formula & symmetry & case & method & result \\
\hline
intermetallic LaIrPt & No. 74 & with the lattice vectors of LaIrNi & r²SCAN & mean NN distance 2.773 Å; average of the 6 shortest interatomic distances from the Pt site 2.629 Å \\
Ta2AlCo5 & C222 & +2.4% uniaxial strain along [100], other dimensions held & r²SCAN & mean NN distance 2.542 Å; shortest bond length from Al to its first coordination sphere 2.553 Å; largest Al–ligand distance in the first coordination shell 2.768 Å \\